Relaxed structures from a DFT study of Cu on Al's site at the Al core of the 90° Shockley partial in AlAs (F-43m)

They can include metastable forms and reference structures, such as a clean host or a free molecule. Learned potentials proposed many of the starting structures, and made any amorphous part.

The host after the guest has left (288 Al and 288 As atoms), relaxed in r2SCAN:
576
Lattice="19.6482 -19.728 0.0167 22.0094 19.728 -0.0284 0 0 16.0645" pbc="T T T"
As 20.428 -16.847 0.028
Al 22.711 -15.998 0.029
As 15.677 -13.57 0.015
As 22.622 -13.542 0.021
Al 17.997 -12.741 0.018
Al 24.898 -12.659 0.011
As 10.993 -10.276 0.022
As 17.983 -10.276 0.013
As 24.897 -10.217 0.008
Al 20.304 -9.446 0.013
As 20.359 -6.984 0.009
As 27.245 -6.969 0.008
Al 15.734 -6.175 0.002
Al 29.561 -6.183 0.024
Al 8.688 -6.055 0.018
Al 22.681 -6.143 0.011
As 22.83 -3.682 0.009
As 29.633 -3.722 0.023
As 8.7 -3.535 0.023
Al 3.848 -2.858 0.023
Al 18.229 -2.887 0.001
Al 25.166 -2.844 0.012
As 18.555 -0.438 0.003
Al 1.141 0.431 0.047
Al 20.891 0.421 0.005
As 35.474 2.816 0.004
As 21.168 2.874 -0.003
As 7.55 3.062 0.007
Al 23.505 3.722 -0.002
Al 37.791 3.691 -0.008
As 16.697 6.128 -0.008
As 30.648 6.118 0.016
As 23.626 6.184 -0.001
Al 19.009 6.964 -0.006
Al 25.961 7.011 0.001
Al 32.989 6.955 -0.001
As 12.151 9.435 -0.004
As 19.056 9.419 -0.007
As 26.016 9.484 -0.003
Al 14.468 10.201 0.003
Al 21.36 10.27 -0.006
Al 28.348 10.319 0
As 14.458 12.633 0.023
As 21.34 12.731 -0.013
As 28.361 12.808 -0.008
Al 23.646 13.568 -0.01
As 23.55 16.03 -0.016
As 3.495 -0.402 0.107
Al 7.527 0.675 0.106
Al 30.65 3.628 0.056
Al 31.97 -3.027 0.154
As 32.563 -0.623 0.567
As 34.829 -0.66 1.695
As 12.313 -3.664 1.943
As 15.03 -0.413 1.94
Al 10.987 0.629 1.87
As 16.962 -16.859 2.029
Al 19.267 -16.018 2.036
As 19.163 -13.56 2.028
As 26.041 -13.448 2.021
Al 14.47 -12.784 2.025
Al 21.468 -12.724 2.03
As 14.48 -10.298 2.021
As 21.456 -10.266 2.02
As 28.334 -10.236 2.008
Al 16.814 -9.466 2.022
Al 30.651 -9.486 2.018
Al 9.829 -9.417 2.032
Al 23.76 -9.417 2.023
As 30.649 -7.055 2.029
As 16.873 -6.993 2.022
As 23.815 -6.963 2.017
As 9.854 -6.912 2.029
Al 19.211 -6.167 2.017
Al 12.218 -6.139 1.984
Al 26.13 -6.138 2.018
As 19.354 -3.704 2.018
As 26.262 -3.681 2.021
As 5.09 -3.644 2.03
Al 35.193 -3.087 1.967
Al 14.709 -2.867 1.99
Al 21.699 -2.858 2.01
Al 28.587 -2.869 2.047
Al 7.427 -2.796 2.048
As 22.033 -0.407 1.996
Al 17.397 0.403 1.973
Al 24.407 0.431 1.964
Al 39.332 0.417 1.989
As 4.207 2.897 2.027
As 17.703 2.851 1.991
As 24.669 2.886 1.99
As 10.862 3.017 1.998
Al 34.185 3.57 2.014
Al 13.21 3.748 1.993
Al 20.028 3.697 1.997
Al 27.038 3.692 1.993
Al 6.425 3.856 2.045
As 34.147 6.074 2.001
As 13.262 6.185 1.997
As 20.152 6.154 2.003
As 27.124 6.165 1.998
Al 15.582 6.957 2.004
Al 22.471 6.999 2.004
Al 29.47 6.979 2.016
Al 8.697 7.062 1.981
As 15.607 9.397 2.013
As 22.523 9.463 2.003
As 29.509 9.466 2.006
Al 17.907 10.228 2
Al 24.843 10.299 2.004
As 17.885 12.676 1.992
As 24.836 12.768 1.999
Al 20.169 13.538 1.993
Al 27.159 13.607 2.002
As 20.065 15.995 1.981
Al 22.345 16.846 1.987
As 22.018 19.302 2
Al 32.969 -6.349 2.07
As 29.003 -0.423 2.053
Al 4.651 0.464 2.099
As 31.76 2.824 2.116
As 32.953 -3.943 2.152
As 7.132 -0.319 2.244
Al 31.349 0.399 2.396
As 11.752 -0.453 3.876
As 38.124 -0.443 3.927
Al 35.693 0.32 3.887
As 20.431 -16.851 4.04
As 15.65 -13.608 4.031
As 22.622 -13.547 4.039
Al 17.975 -12.765 4.034
As 10.988 -10.293 4.035
As 17.975 -10.298 4.026
As 24.894 -10.237 4.033
Al 20.296 -9.459 4.027
Al 13.318 -9.448 4.028
Al 27.201 -9.427 4.023
As 13.358 -6.956 4.02
As 20.358 -6.997 4.02
As 27.232 -6.983 4.027
Al 29.547 -6.211 4.041
Al 15.71 -6.149 4.025
Al 22.676 -6.147 4.022
Al 8.687 -6.042 4.045
As 36.313 -3.82 4.009
As 15.82 -3.672 4.033
As 22.82 -3.69 4.015
Al 3.822 -2.873 4.032
Al 11.174 -2.86 3.972
Al 18.197 -2.87 4.016
Al 25.147 -2.848 4.021
As 3.469 -0.417 4.044
As 18.478 -0.416 4.014
As 25.459 -0.397 4.001
Al 1.124 0.424 4.02
Al 14.062 0.415 4.024
Al 20.856 0.419 3.992
Al 27.799 0.438 4.01
As 35.401 2.779 4.007
As 14.296 2.867 3.989
As 21.168 2.869 3.997
As 28.163 2.885 4.026
As 7.521 3.062 4.046
Al 37.74 3.649 4.002
Al 16.609 3.687 4.007
Al 23.51 3.708 3.999
As 16.707 6.138 4.015
As 23.629 6.173 4.005
As 30.614 6.152 4.043
As 9.834 6.29 3.991
Al 32.973 6.933 4.017
Al 12.151 7.023 4.01
Al 19.016 6.97 4.013
Al 25.964 7.001 4.008
As 19.053 9.424 4.013
As 12.152 9.451 4.01
As 26.017 9.476 4.008
Al 14.474 10.194 4.032
Al 21.357 10.269 4.01
Al 28.349 10.313 4.016
As 21.329 12.728 4.004
As 28.363 12.805 4.01
Al 16.74 13.469 4.007
Al 23.634 13.56 4.004
As 23.528 16.021 3.995
Al 18.894 16.838 3.979
Al 22.715 -16.002 4.061
Al 24.906 -12.683 4.052
As 29.609 -3.768 4.056
As 8.709 -3.514 4.06
Al 30.55 3.679 4.096
Al 9.798 3.873 4.059
As 14.463 12.616 4.059
Al 31.914 -3.007 4.166
As 32.34 -0.613 4.4
Al 8.038 0.693 4.384
Al 10.337 0.645 5.529
As 34.79 -0.606 5.921
As 16.937 -16.877 6.031
Al 19.247 -16.038 6.044
As 19.151 -13.577 6.041
Al 14.449 -12.807 6.037
Al 21.458 -12.737 6.047
As 14.473 -10.319 6.028
As 21.446 -10.277 6.036
As 28.33 -10.242 6.031
Al 16.806 -9.48 6.029
Al 30.647 -9.488 6.037
Al 9.827 -9.43 6.045
Al 23.749 -9.423 6.038
As 30.647 -7.061 6.046
As 16.871 -7.009 6.018
As 23.799 -6.97 6.032
As 9.846 -6.929 6.048
Al 19.206 -6.176 6.021
Al 12.197 -6.104 6.037
Al 26.112 -6.146 6.033
As 5.021 -3.705 6.036
As 19.348 -3.714 6.011
As 26.225 -3.692 6.036
Al 35.166 -3.02 6.02
Al 21.685 -2.865 6.014
As 21.986 -0.414 5.991
As 28.83 -0.433 6.037
Al 24.318 0.442 5.995
Al 39.268 0.392 5.961
As 17.724 2.853 6.013
As 24.64 2.891 6.017
As 10.968 2.976 5.983
Al 34.129 3.523 6.034
Al 20.045 3.689 6.011
Al 26.997 3.714 6.032
Al 13.258 3.757 6.011
As 34.126 6.042 6.019
As 20.161 6.149 6.017
As 13.284 6.196 6.007
As 27.108 6.18 6.028
Al 15.596 6.976 6.03
Al 22.477 6.987 6.017
Al 8.69 7.054 6.013
As 15.615 9.414 6.044
As 22.517 9.448 6.016
As 29.501 9.466 6.032
Al 17.913 10.243 6.024
Al 24.835 10.275 6.017
As 17.883 12.689 6.025
As 24.809 12.738 6.01
Al 20.165 13.553 6.01
Al 27.126 13.564 6.015
As 20.054 16.013 5.996
Al 22.338 16.856 6.002
As 22.007 19.313 5.995
As 26.044 -13.494 6.064
Al 32.96 -6.327 6.087
As 12.259 -3.608 6.051
Al 28.542 -2.882 6.054
Al 7.325 -2.82 6.058
Al 14.672 -2.82 6.055
Al 4.476 0.427 6.098
Al 17.357 0.408 6.052
As 31.698 2.785 6.098
As 4.196 2.884 6.052
Al 6.447 3.792 6.085
Al 29.456 6.984 6.053
As 32.937 -3.923 6.155
As 6.747 -0.415 6.151
As 14.964 -0.365 6.153
Al 31.179 0.339 6.269
As 10.199 -0.421 7.759
As 15.65 -13.604 8.043
Al 17.972 -12.763 8.045
As 17.97 -10.297 8.038
As 24.887 -10.237 8.046
Al 13.316 -9.47 8.035
Al 20.289 -9.459 8.04
Al 27.193 -9.428 8.037
As 13.375 -6.988 8.017
As 20.344 -6.997 8.034
As 27.219 -6.988 8.04
Al 15.724 -6.177 8.025
Al 22.661 -6.15 8.036
Al 29.534 -6.219 8.05
As 15.862 -3.716 8.012
As 22.789 -3.693 8.03
Al 18.223 -2.885 8.022
Al 25.109 -2.851 8.032
Al 10.848 -2.809 7.959
As 18.572 -0.44 7.997
As 25.384 -0.398 8.023
As 38.178 -0.444 7.976
Al 35.772 0.315 8.015
Al 20.891 0.42 8.005
Al 27.717 0.432 8.01
As 35.407 2.779 8.019
As 7.616 2.886 8.038
As 21.175 2.871 8.025
As 28.141 2.874 8.048
As 14.397 3.013 8.023
Al 23.507 3.713 8.033
Al 37.732 3.654 8.01
Al 9.86 3.802 7.994
Al 16.685 3.755 8.028
As 9.841 6.238 8.001
As 16.751 6.192 8.035
As 23.623 6.172 8.032
Al 32.964 6.922 8.031
Al 12.151 7.006 8.017
Al 19.051 7 8.029
Al 25.954 6.993 8.042
As 12.154 9.437 8.019
As 19.072 9.447 8.031
As 25.996 9.458 8.033
Al 21.372 10.282 8.025
Al 28.325 10.274 8.044
As 21.336 12.739 8.018
As 28.306 12.744 8.03
Al 16.725 13.495 8.034
Al 23.639 13.566 8.019
As 23.531 16.024 8.009
Al 18.882 16.835 8.005
As 20.418 -16.859 8.053
Al 22.704 -16.015 8.068
As 22.616 -13.556 8.054
Al 24.898 -12.681 8.057
As 10.982 -10.301 8.053
Al 8.617 -6.141 8.057
As 29.587 -3.781 8.056
As 36.288 -3.796 8.051
As 8.53 -3.678 8.067
Al 31.878 -2.975 8.15
Al 3.823 -2.863 8.053
As 3.458 -0.414 8.135
Al 1.111 0.415 8.057
Al 7.917 0.411 8.128
Al 30.543 3.634 8.104
As 30.61 6.12 8.067
Al 14.465 10.219 8.054
As 14.444 12.651 8.091
As 32.177 -0.575 8.286
Al 13.962 0.616 8.26
Al 11.652 0.626 9.414
As 12.277 -3.595 9.899
As 16.948 -16.869 10.037
As 26.057 -13.514 10.041
As 14.474 -10.315 10.044
As 21.443 -10.275 10.049
As 28.336 -10.245 10.035
Al 16.808 -9.479 10.046
Al 30.658 -9.495 10.041
Al 23.744 -9.426 10.049
As 30.658 -7.07 10.044
As 16.87 -7.009 10.038
As 23.787 -6.975 10.045
Al 19.203 -6.176 10.043
Al 26.099 -6.161 10.045
Al 12.204 -6.09 9.99
As 19.344 -3.713 10.038
As 26.192 -3.707 10.041
Al 21.679 -2.862 10.041
Al 28.503 -2.91 10.043
Al 14.722 -2.843 10.001
As 28.77 -0.455 10.006
As 34.714 -0.528 9.997
As 15.284 -0.443 10.032
As 21.968 -0.409 10.039
Al 17.557 0.4 10.04
Al 24.296 0.445 10.035
Al 39.316 0.403 9.982
As 4.218 2.877 10.049
As 10.957 2.948 9.978
As 17.758 2.858 10.034
Al 34.167 3.529 10.041
Al 20.063 3.7 10.042
Al 6.473 3.767 10.016
Al 13.226 3.809 10.004
As 34.13 6.046 10.034
As 13.29 6.239 10.036
As 20.174 6.157 10.038
Al 15.605 6.99 10.041
Al 22.484 7 10.042
Al 8.697 7.051 9.999
As 22.525 9.461 10.036
Al 17.917 10.251 10.039
Al 24.841 10.293 10.04
As 17.887 12.696 10.037
As 24.822 12.759 10.032
Al 20.17 13.55 10.026
Al 27.141 13.593 10.038
As 20.063 16.004 10.009
Al 22.342 16.848 10.016
As 22.011 19.3 10.019
Al 19.252 -16.03 10.053
As 19.155 -13.57 10.052
Al 14.455 -12.802 10.052
Al 21.459 -12.734 10.055
Al 9.829 -9.424 10.066
As 9.852 -6.921 10.058
Al 32.945 -6.244 10.113
As 5.052 -3.667 10.064
Al 35.169 -2.908 10.053
Al 7.371 -2.793 10.107
Al 4.66 0.437 10.117
As 31.732 2.746 10.119
As 24.648 2.892 10.052
Al 27.015 3.704 10.069
As 27.116 6.172 10.057
Al 29.47 6.961 10.083
As 15.62 9.425 10.054
As 29.509 9.451 10.055
As 32.914 -3.811 10.19
As 7.048 -0.339 10.28
Al 31.111 0.321 10.269
As 11.811 -0.393 11.713
Al 35.921 0.391 11.881
Al 24.902 -12.704 12.044
Al 27.186 -9.464 12.047
Al 13.32 -9.443 12.042
As 13.361 -6.953 12.014
Al 29.514 -6.312 12.049
Al 15.72 -6.167 12.043
As 29.51 -3.9 12.031
As 36.315 -3.774 12.043
As 15.846 -3.703 12.027
Al 18.218 -2.878 12.046
Al 11.223 -2.776 11.963
As 25.388 -0.407 12.048
As 38.271 -0.429 12.011
Al 1.134 0.425 12.041
Al 14.113 0.382 11.988
Al 27.708 0.414 11.988
As 35.465 2.836 12.031
As 14.307 2.857 11.993
Al 16.61 3.68 12.026
Al 37.782 3.687 12.02
Al 9.839 3.841 11.977
As 16.717 6.133 12.042
As 9.847 6.27 11.999
Al 32.981 6.936 12.044
Al 12.153 7.04 12.034
Al 19.023 6.967 12.041
As 19.062 9.42 12.041
As 12.153 9.469 12.048
As 26.021 9.488 12.049
Al 21.362 10.271 12.042
As 21.336 12.729 12.033
As 28.374 12.816 12.041
Al 16.739 13.51 12.044
Al 23.638 13.563 12.037
As 23.533 16.022 12.028
Al 18.915 16.844 12.018
As 20.425 -16.853 12.061
Al 22.713 -16.012 12.063
As 15.676 -13.577 12.057
As 22.616 -13.557 12.062
Al 17.993 -12.748 12.059
As 10.989 -10.291 12.069
As 17.981 -10.285 12.055
As 24.88 -10.26 12.051
Al 20.298 -9.453 12.056
As 20.351 -6.993 12.052
As 27.194 -7.031 12.052
Al 22.665 -6.149 12.053
Al 8.7 -6.022 12.068
As 22.795 -3.692 12.052
As 8.742 -3.493 12.078
Al 3.824 -2.87 12.065
Al 25.116 -2.861 12.051
As 3.475 -0.415 12.076
As 18.585 -0.433 12.087
Al 20.913 0.421 12.08
As 28.193 2.848 12.075
As 21.18 2.875 12.059
As 7.563 3.015 12.054
Al 30.624 3.587 12.135
Al 23.512 3.721 12.061
As 30.639 6.089 12.098
As 23.633 6.184 12.054
Al 25.965 7.014 12.059
Al 14.47 10.229 12.057
Al 28.355 10.324 12.052
As 14.459 12.661 12.077
Al 31.743 -3.035 12.209
Al 8.111 0.636 12.356
As 31.246 -0.617 12.686
Al 10.468 0.644 13.453
As 28.967 -0.589 13.836
As 34.925 -0.472 13.906
Al 12.222 -6.125 14.04
As 12.32 -3.646 14.013
Al 28.514 -3.003 14.035
Al 14.72 -2.881 14.047
Al 35.17 -2.937 14.029
Al 39.391 0.426 14.006
As 17.705 2.851 14.05
As 10.94 2.997 13.971
Al 6.43 3.833 14.026
Al 13.234 3.752 13.988
As 13.279 6.192 14.032
Al 8.703 7.047 14.018
Al 15.589 6.97 14.044
Al 17.916 10.231 14.046
As 17.899 12.675 14.035
As 24.826 12.757 14.046
Al 20.179 13.545 14.04
Al 27.147 13.588 14.045
As 20.082 16.003 14.024
Al 22.361 16.854 14.037
As 22.085 19.315 14.044
As 16.963 -16.855 14.066
Al 19.269 -16.022 14.074
As 19.163 -13.563 14.072
As 26.043 -13.465 14.071
Al 14.507 -12.745 14.065
Al 21.467 -12.731 14.071
As 14.496 -10.271 14.054
As 21.446 -10.273 14.067
As 28.339 -10.245 14.059
Al 16.828 -9.456 14.063
Al 30.655 -9.476 14.076
Al 9.832 -9.416 14.076
Al 23.749 -9.431 14.06
As 16.882 -6.992 14.053
As 23.789 -6.981 14.062
As 30.656 -7.044 14.082
As 9.862 -6.911 14.072
Al 32.968 -6.287 14.104
Al 19.217 -6.167 14.061
Al 26.103 -6.18 14.062
As 32.944 -3.855 14.149
As 5.062 -3.676 14.071
As 19.36 -3.709 14.056
As 26.193 -3.731 14.061
Al 21.7 -2.859 14.068
Al 7.391 -2.827 14.09
As 15.077 -0.436 14.069
As 22.036 -0.411 14.085
Al 4.489 0.44 14.117
Al 17.431 0.403 14.074
Al 24.373 0.443 14.085
As 4.195 2.893 14.07
As 24.665 2.896 14.067
Al 20.03 3.695 14.057
Al 27.029 3.705 14.062
Al 34.288 3.673 14.061
As 34.193 6.146 14.053
As 20.155 6.151 14.054
As 27.124 6.176 14.065
Al 22.471 6.998 14.056
Al 29.474 6.977 14.08
As 15.614 9.409 14.058
As 22.521 9.459 14.052
As 29.512 9.467 14.061
Al 24.84 10.293 14.053
As 6.814 -0.404 14.172
As 31.952 2.813 14.157
Al 32.679 0.427 14.367
As 11.347 -0.324 15.748
Al 36.007 0.381 15.897
As 13.384 -6.981 16.049
As 36.324 -3.819 16.011
Al 11.129 -2.801 16.007
As 25.618 -0.401 16.024
As 38.318 -0.442 16.013
Al 13.867 0.44 15.991
Al 28.043 0.416 16.025
As 14.246 2.875 16.031
As 28.247 2.869 16.044
Al 9.857 3.818 15.983
As 9.833 6.245 16.034
Al 12.15 7.001 16.042
Al 16.746 13.468 16.036
Al 18.919 16.821 16.028
Al 13.332 -9.457 16.069
Al 27.209 -9.417 16.065
As 15.867 -3.713 16.059
Al 16.582 3.675 16.052
